Computed values

amorphous germanium-arsenic-sulfur (19 at.% Ge, 14 at.% As and 67 at.% S) | r2SCAN+D3 (remark: a learned potential made the glass) | formation energy: -0.187 eV/atom
amorphous Ge18Si6Te57Se19 | DFT-HSE06 (remark: a learned potential made the glass) | calculated gap without tail states: 1.45 eV
amorphous C54B20N16H10 at 2.519 g/cm³ | r2SCAN+rVV10 (remark: a learned potential made the glass) | Young's modulus: 305 GPa | mean coordination: 3.34 | mean bond length: 1.482 Å | formation energy: 0.0780 eV/atom | pressure: 9.8 GPa
amorphous germanium-tellurium-sulfur (28 at.% Ge, 52 at.% Te and 20 at.% S) | r2SCAN with HSE06's shift (remark: a learned potential made the glass) | refractive index at 1550 nm: 3.808